{"formula": "IrCu2Al", "sg": "F-43m, cubic", "xc": "vdW-DF-C09", "lowest zone-center optical phonon frequency (negative if imaginary) [cm^-1]": 164.7}